1. TiPtS2Se2 (P-3m1), P substituting for S, 1 in 8: rev-vdW-DF2 substitution energy 1.64 eV
2. NiB (Cmcm), Ag-for-Ni substitution (AgNi), site fraction 1/12: DFT (PBEsol) substitution energy 3.13 eV